Calculated properties

Within r²SCAN, CaNb3O6 (P-62m) is found to have a ρ of 5.18 g/cc, an energy relative to competing phases of 25 meV per atom, an atomization energy per atom of 6.71 eV per atom and a DOS(EF) of 0.18 per eV per atom. SrZnSbF (P4/nmm) was studied in r²SCAN, where its ρ equals 5.58 g/cc, its energy relative to competing phases equals -9 meV per atom and its atomization energy per atom equals 3.65 eV per atom. Within r²SCAN+D4, P8S19 (R3) is found to have a ρ of 1.71 g/cc and an energy relative to competing phases of 184 meV per atom. Within r²SCAN, YBeAl (P63/mmc) is found to have a ρ of 3.62 g/cc, an energy relative to competing phases of 90 meV per atom, an atomization energy per atom of 4.13 eV per atom and a DOS(EF) of 0.57 per eV per atom.